Calculated properties

crystal  system  theory  remark  molecular adsorption energy (negative if bound) [eV]
pristine TiN(100)  WF6 adsorbed on a full inhibitor layer of bis(dimethylamino)dimethylsilane (bound by SiMe2(NMe2)2 → SiC4H12N* + C2H6N*; 1.1 per nm²), 1.78 nm² cell  r²SCAN+rVV10  not checked against measurements  -3.47
a-SiO2 (4.1 OH/nm²)  (cyclopentadienyl)tris(dimethylamido)hafnium adsorbed on a full inhibitor layer of butanoic acid (bound by nPrCOOH + OH* → C4H7O2* + H2O; 3.4 per nm²), 1.45 nm² cell  optB88-vdW//r²SCAN+rVV10  not checked against measurements; one patch of a glass that a learned potential made; the slab has a lower form  -1.20
a-Al2O3 (7.2 OH/nm²)  trimethylaluminium adsorbed on a full inhibitor layer of (dimethylamino)trimethylsilane (bound by SiMe3(NMe2) + H* → SiC3H9* + C2H7N; 2.7 per nm²), 1.11 nm² cell  optB88-vdW//r²SCAN+rVV10  not checked against measurements; one patch of a glass that a learned potential made; the slab has a lower form  -0.89
bare W(110) surface  MoCl5 adsorbed on a full inhibitor layer of tris(dimethylamino)(methyl)silane (bound by SiMe(NMe2)3 → SiC5H15N2* + C2H6N*; 1.3 per nm²), 1.48 nm² cell  rev-vdW-DF2//r²SCAN+rVV10  not checked against measurements; the inhibitors move aside, over an unknown barrier  -2.88
bare Ru(0001) surface  tetrakis(dimethylamido)hafnium adsorbed on a full inhibitor layer of trimethoxy(propyl)silane (bound by Si(nPr)(OMe)3 → SiC6H15O3* + ½ H2; 1.9 per nm²), less one molecule per cell,, 1.57 nm² cell  r²SCAN+rVV10  not checked against measurements  -2.05
2×1-reconstructed Si(100) with both atoms of each dimer terminated by one H apiece  (dimethylamino)trimethylsilane adsorbed, 1.18 nm² cell  rev-vdW-DF2//r²SCAN+rVV10  not checked against measurements  -0.45
bare Mo(110) surface  H2 adsorbed on a full inhibitor layer of benzaldehyde (bound by benzaldehyde → C7H5O* + ½ H2; 2.0 per nm²), 1.54 nm² cell  rev-vdW-DF2//r²SCAN+rVV10  r2SCAN+rVV10 missed its lab check on layers' densities and losses  -0.23
amorphous Si3N4 surface with 4.3 NH2 nm⁻² and 4.3 NH nm⁻²  tetrakis(ethylmethylamido)hafnium adsorbed on a full inhibitor layer of butanal (bound by butanal → C4H8O*; 0.9 per nm²), 1.16 nm² cell  HSE06-D3(BJ)//r²SCAN+rVV10  not checked against measurements; crowded by its periodic images; one patch of a glass that a learned potential made; the slab has a lower form  -1.42
a-HfO2 (6.7 OH/nm²)  tetrakis(tert-butoxo)hafnium adsorbed on a full inhibitor layer of acetic acid (bound by AcOH + OH* → C2H3O2* + H2O; 6.7 per nm²), less one molecule per cell,, 1.19 nm² cell  rev-vdW-DF2//r²SCAN+rVV10  not checked against measurements; crowded by its periodic images; includes a rearrangement of the surface; one patch of a glass that a learned potential made  -0.93
hydroxylated monoclinic ZrO2 (-111) surface with a bridging OH density of 4.5 nm⁻²  tricarbonyl(trimethylenemethane)ruthenium adsorbed on a full inhibitor layer of butanethiol (bound by BuSH + OH* → C4H9S* + H2O; 3.0 per nm²), 1.33 nm² cell  optB88-vdW//r²SCAN+rVV10  not checked against measurements; includes a rearrangement of the surface  -0.95
amorphous Ta2O5 with 4.7 OH per nm²  tetrakis(dimethylamido)hafnium adsorbed on a full inhibitor layer of (dimethylamino)trimethylsilane (bound by SiMe3(NMe2) + H* → SiC3H9* + C2H7N; 3.9 per nm²), 1.27 nm² cell  rev-vdW-DF2//r²SCAN+rVV10  not checked against measurements; one patch of a glass that a learned potential made; the slab has a lower form  -0.62